Formula & System & Theory & Remark & Result \\
\hline
pristine RuAl(110) & Si atom (in C2H6Si; bonded to 2 C, and to 2 Ru of the surface) of reacted SiMe2Cl2 (split into C2H6Si (on Ru) and 2 × Cl (on Al and Ru)), adsorbate coverage of 1.00 per nm² & PBEsol ΔSCF on r2SCAN+rVV10 geometries & not checked against measurements; other products may be lower & core-level Si 2p3/2 binding-energy shift (relative to Si bonded to 2 C and 2 Cl in gaseous SiMe2Cl2, after adding the adsorbate-free surface's work function) -3.87 eV \\
amorphous SiO2 with 4.1 OH per nm² & Si atom (in a molecule with no bond to the surface; bonded to N and 3 C; one of 2 alike) of intact adsorbed SiMe3(NHSiMe3), coverage 0.69 per nm² & HSE06 ΔSCF on r2SCAN+rVV10 geometries & not checked against measurements; one small patch, and a learned potential made the glass; the surface is metastable, as it has a lower form & core-level Si 2p3/2 binding-energy shift (relative to Si bonded to N and 3 C in gaseous SiMe3(NHSiMe3)) -0.15 eV \\
a-InGaZnO4 (6.9 OH/nm²) & Si atom (in C6H15O3Si; bonded to 3 O, and to O of the surface) of the adsorbed product of the step O-H* + Si(OEt)4 → O-Si(OEt)3* + EtOH, adsorbate coverage of 0.86 per nm² & PBEsol ΔSCF on r2SCAN+rVV10 geometries & not checked against measurements; one small patch, and a learned potential made the glass; the surface is metastable, as it has a lower form; the product may have lower forms & core-level Si 2p3/2 binding-energy shift (relative to Si bonded to 4 O in gaseous Si(OEt)4) -0.73 eV \\
hydroxylated m-HfO2(-111) slab with 2.3 singly coordinated and 2.3 bridge-bonded OH groups per nm² of surface & Si atom (bonded to C and 3 Cl, and to O of the surface) of intact adsorbed Si(nPr)Cl3, adsorbate coverage of 0.76 per nm² & HSE06 ΔSCF on r2SCAN+rVV10 geometries & not checked against measurements; at best metastable, as a reacted form is lower & core-level Si 2p3/2 binding-energy shift (relative to Si bonded to C and 3 Cl in gaseous Si(nPr)Cl3) -0.86 eV \\